Computed values

With hybrid DFT (HSE06), we obtain for Mn(NO3)2 (Pa-3) a highest Mn on-site moment magnitude within atom-centered spheres of 4.34 μ_B.

With DFT (r2SCAN), we obtain for Hf2AuN (Cmcm) a d_NN(Hf–N) of 2.23 Å and a first-neighbor distance r(Au–Au) of 2.76 Å.

Calculations on FrMgPO₄·6H₂O (F4̄3m) with DFT (r2SCAN) yield an atomic volume of 10 Å^3/atom.

Calculations on Mn2 O5 Sc1 (Pbam) with r²SCAN+U yield a highest spin moment in any atom-centred sphere of 3.28 μ_B, an average spin splitting in the highest 1 eV of occupied states of 0.031 eV, a mean spin-splitting energy over the first 1 eV of the unoccupied bands of 0.015 eV and a ΔE (lowest non-altermagnetic order minus lowest altermagnetic order) of 1.4 meV per magnetic atom.

With r²SCAN+rVV10, we obtain for Br8 Cd1 In6 (R3̄) a valence-band hole effective mass within the ab plane of 1.6 m_0 and a hole effective mass along the c axis of 5.5 m_0.

Calculations on Cs2 Cu1 I6 Y1 (C2/m) with r²SCAN+rVV10 yield an average Bader charge of Cs of 0.84 e, an average Bader charge of Y of 1.96 e, an average Bader charge of Cu of 0.48 e and an average Bader charge of I of -0.68 e.

With DFT (r2SCAN), we obtain for Eu2 H4 Pd1 (Pnma) a G of 28.9 GPa, a Young's modulus of 73.8 GPa, a Poisson's ratio ν of 0.28, a ρ of 7.24 g/cm^3, a bulk modulus (K) of 54.8 GPa and an elastic anisotropy index Aᵁ of 0.15.

Calculations on F6 Mn1 Rb2 Sb1 (I4/mmm) with r²SCAN+U yield an average Bader charge of Rb of 0.91 e, an average Bader charge of Mn of 1.66 e, an average Bader charge of Sb of 1.53 e and an average Bader charge of F of -0.83 e.

With hybrid DFT (HSE06), we obtain for Gd1 La7 O12 (I2₁2₁2₁) a theoretical electronic band gap of 5.0 eV.

Calculations on Co4 Si6 Sr1 (I4̄2m) with DFT (r2SCAN) yield a Sr 4d projected DOS at the Fermi level (states/eV per Sr atom) of 0.15, a Co 3d projected DOS at the Fermi level (states/eV per Co atom) of 0.63 and a Si 3p projected DOS at the Fermi level (states/eV per Si atom) of 0.18.

Calculations on Ag1 In8 La2 (P4/mmm) with DFT (r2SCAN) yield an atomic volume of 26 Å^3/atom.

With r²SCAN+U+rVV10, we obtain for Cr1 F1 O1 (Cmcm) (remark: elastically unstable) an elastic constant C11 of 327 GPa, an elastic constant C12 of 7.7 GPa, an elastic constant C13 of 37.5 GPa, an elastic constant C22 of 38.1 GPa, an elastic constant C23 of 27.3 GPa and an elastic constant C33 of 276 GPa.

Calculations on Mo4 V3 W4 (C2/m) with DFT (r2SCAN) yield an ε″ (interband, 3 eV) of 22 and an ε″ (interband, 5 eV) of 22.

With DFT (r2SCAN), we obtain for Ag1 Pd12 Y3 (P4/mmm) an average Bader charge of Y of 1.74 e, an average Bader charge of Pd of -0.45 e and an average Bader charge of Ag of 0.16 e.

With DFT (r2SCAN), we obtain for Bi1 O6 Pt2 (P3̄1m) an atomic volume of 13 Å^3/atom.

With DFT (r2SCAN), we obtain for Sc5Ge2Se2 (Cmce) an electronic density of states at the Fermi level N(E_F) of 0.59 per eV per atom.

Calculations on Ce1 Ir1 Sn1 (P6̄2m) with DFT (r2SCAN) yield a magnetic moment of 0.0 μB per atom.

With r²SCAN+rVV10, we obtain for Bi1 Br6 Cs2 Li1 (Fm3̄m) an energy above the hull (EAH) of 1 meV per atom, a cohesive energy E_c of 3.02 eV atom⁻¹, a ρ of 4.71 g/cm^3 and a formation energy per atom including spin-orbit coupling of -1.516 eV atom⁻¹.

With hybrid DFT (HSE06), we obtain for Rb4Pu3ZrS8 (R-3m) a theoretical single-spin-channel band gap of 3.52 eV.

With r²SCAN+rVV10, we obtain for La3 P1 S2 (Immm) a d_NN(La–P) of 2.94 Å and a d_NN(La–S) of 2.96 Å.

With DFT (r2SCAN), we obtain for Pd4 Ti3 Zn2 (C2/m) a number of electrons in occupied 3d states per Ti atom of 2.9, a centroid of the occupied Ti 3d PDOS (E_F = 0) of -1.89 eV, a number of electrons in occupied 4d states per Pd atom of 9.3, a centroid of the occupied Pd 4d PDOS (E_F = 0) of -3.76 eV, a number of electrons in occupied 3d states per Zn atom of 9.9 and a centroid of the occupied Zn 3d PDOS (E_F = 0) of -7.43 eV.

With DFT (r2SCAN), we obtain for WIr2 (Pnma) (remark: metallic, and in good metals electrons carry most of the heat) a bulk/shear modulus ratio of 1.77, a longitudinal wave velocity of 5.49 km/s, a transverse speed of sound of 3.12 km/s, a mean acoustic wave velocity of 3.47 km/s, a Debye temperature θ_D of 422 K and a minimum lattice thermal conductivity of 1.1 W/m·K.

Calculations on Mo2 O12 P2 Sr1 (P2₁/c) with DFT (r2SCAN) yield a formation energy from the elements of -2.4 eV atom⁻¹.

Calculations on Ag1 In2 Y1 (I4/mmm) with DFT (r2SCAN) yield an Y 4d projected DOS at the Fermi level (states/eV per Y atom) of 0.47, an Ag 4d projected DOS at the Fermi level (states/eV per Ag atom) of 0.040, an In 5s projected DOS at the Fermi level (states/eV per In atom) of 0.068 and an In 5p projected DOS at the Fermi level (states/eV per In atom) of 0.25.